Compound & Symmetry & System & Method & Tensile surface stress averaged over directions [N/m] \\
\hline
YCu2Si2 & I4/mmm, #139 & (103) surface plane, top layer Cu, then Si & r2SCAN & 0.5 \\